Computed values

crystal  space group  functional  average volume per atom [Å^3/atom]
thorium tritelluride  P2$_1$/m  rev-vdW-DF2  35.1